* CdHgZnTe3 (Imm2): PET-OMAD-S (machine-learned potential) lowest zone-centre optic mode frequency (negative when imaginary) 24.69 1/cm
* GeSnSeTe (P-6m2): DFT (LDA) V/N 31.3 Å^3/atom
* GaAlPSb (I-4m2, tetragonal): DFT-r2SCAN hole effective mass (harmonic mean over directions) 0.184 m_e, total energy with respect to the Pmm2-ordered phase -0.256 meV per atom
* B2NP (P3m1, trigonal): DFT (LDA) electronic density of states near the Fermi level (within about 0.4 eV) 0.176 states/eV per atom
* ZrV3Si8 (Cm, monoclinic): DFT-PBEsol ΔHf -0.43 eV atom⁻¹
* In6S2Se3Te4 (Cm, monoclinic): PBE+D3 ΔHf -0.46 eV atom⁻¹
* K2TaNbO6 (P4mm, tetragonal): DFT-PBEsol calculated minimum direct band gap 2.341 eV
* Pt2Ni2SiGe3 (Pm, monoclinic): DFT-PBEsol V/N 14.3 Å^3/atom
* In3Al2GaP3As3 (Cm, monoclinic), -3% strain applied along the [001] axis: DFT-PBEsol electron effective mass m* 0.08 m_e
* cadmium diarsenide (CdAs2) (I4122, tetragonal), (001) in-plane biaxial strain of +2%: PBE+D3 calculated Eg 0.20 eV [experimental value: unstrained CdAs2 (I4122): band gap 1.0 eV (approximate value, crystalline)]
* Sr2CuWS6 (Fm-3m, cubic): PET-OMAD-S (machine-learned potential) incompressibility 78 GPa
* BiSbS3 (Cm): r2SCAN+D3(BJ) calculated minimum direct band gap 0.936 eV